DFT results

| Crystal | Symmetry | Case | Functional | Remark | Result |
|---|---|---|---|---|---|
| 3C-carborundum | #216 | magnesium substituting for carbon (Mg_C), q = +4, Mg relaxed off-site to a vacancy–interstitial-like geometry, no electron–phonon scattering, defect density 1e20 cm⁻³ | PBEsol (partly with r2SCAN force constants) + T-matrix and Boltzmann transport | the same calculation in r2SCAN missed its lab check on dopants that give free carriers; the defect's scattering is probably a little low; from a small supercell, whose images affect the defect strongly | mean phonon scattering rate at 2 THz due solely to defect-induced IFC changes 1.1 ns⁻¹; mean phonon scattering rate at 3 THz due solely to defect-induced IFC changes 13 ns⁻¹; mean phonon scattering rate at 4 THz due solely to defect-induced IFC changes 360 ns⁻¹; mean phonon scattering rate at 6 THz due solely to defect-induced IFC changes 110 ns⁻¹; mean phonon scattering rate at 8 THz due solely to defect-induced IFC changes 150 ns⁻¹; mean phonon scattering rate at 12 THz due solely to defect-induced IFC changes 150 ns⁻¹ |
| indium monoarsenide | - | tin substituting for indium (Sn_In), q = +1, defect density 1×10²⁰ cm⁻³, without phonon-carrier scattering | r2SCAN + T-matrix and Boltzmann transport | this method missed its lab check on dopants that give free carriers; the defect's scattering is probably a little low; the host's gap nearly or wholly closes in this functional | mean phonon scattering rate at 0.5 THz due solely to defect-induced IFC changes 0.0062 ns⁻¹; mean phonon scattering rate at 1 THz due solely to defect-induced IFC changes 0.21 ns⁻¹; mean phonon scattering rate at 1.5 THz due solely to defect-induced IFC changes 9.2 ns⁻¹; mean phonon scattering rate at 2 THz due solely to defect-induced IFC changes 13 ns⁻¹ |
| zinc monoxide | - | aluminum substituting for zinc (Al_Zn), q = +1, defect density 1×10²⁰ cm⁻³, without phonon-carrier scattering | HSE06 (partly with r2SCAN force constants) + T-matrix and Boltzmann transport | the same calculation in r2SCAN missed its lab check on dopants that give free carriers; the defect's scattering is probably a little low | mean phonon scattering rate at 1.5 THz due solely to defect-induced IFC changes 0.69 ns⁻¹; mean phonon scattering rate at 2 THz due solely to defect-induced IFC changes 1.9 ns⁻¹; mean phonon scattering rate at 3 THz due solely to defect-induced IFC changes 11 ns⁻¹; mean phonon scattering rate at 4 THz due solely to defect-induced IFC changes 26 ns⁻¹ |
| monoclinic gallium sesquioxide | - | chlorine substituting for oxygen (Cl_O), 3-fold O site, two of its bonds to octahedral Ga, q = +1, without phonon-carrier scattering, defect density 1e20 cm⁻³ | PBEsol (partly with r2SCAN force constants) + T-matrix and Boltzmann transport | the same calculation in r2SCAN missed its lab check on dopants that give free carriers; the defect's scattering is probably a little low | mean phonon scattering rate at 1.5 THz due solely to defect-induced IFC changes 1.1 ns⁻¹; mean phonon scattering rate at 2 THz due solely to defect-induced IFC changes 5.6 ns⁻¹; mean phonon scattering rate at 3 THz due solely to defect-induced IFC changes 49 ns⁻¹; mean phonon scattering rate at 4 THz due solely to defect-induced IFC changes 55 ns⁻¹; mean phonon scattering rate at 6 THz due solely to defect-induced IFC changes 65 ns⁻¹ |